* α-cristobalite SiO2(101) with 4.9 single silanols per nm², band of the bend of OH bonded to Si (mixed with the Si-O stretch of OH bonded to Si; the higher in wavenumber of 2 such; one mode per cell) at the reacting site before the step O-HfCl3* + tBuOH → O-HfCl2(OtBu)* + HCl (earlier: HfCl4 binds at O-H and loses Cl as HCl), 1.6 nm² cell: GGA-PBEsol (remark: such values missed their lab check in r2SCAN+rVV10) harmonic wavenumber 908 cm-1